r2SCAN predicts that NiCo2S4 [C2/m] has a net magnetic moment μ of 0.0 μB/atom.

r2SCAN predicts that HfWO4 [Cmmm] (remark: the magnetic order is undecided) has a net magnetic moment μ of 0.3 μB/atom.

r²SCAN+U predicts that Mg4V2O9 [P-3c1] has a net magnetic moment μ of 0.0 μB/atom.

r2SCAN predicts that Sc5Al [P21/m] has a net magnetic moment μ of 0.4 μB/atom.